Computed values

Calculations on the Co interstitial (Co_i) in monoclinic HfO2 (overall spin moment 0 μB when the defect charge is -1, 1 μB when it is -2) with DD-r2SCAN (remark: one charge is never the lowest (negative U); such values missed their lab check) yield a relaxation energy (charge -1, from the geometry of charge -2) of 2.03 eV.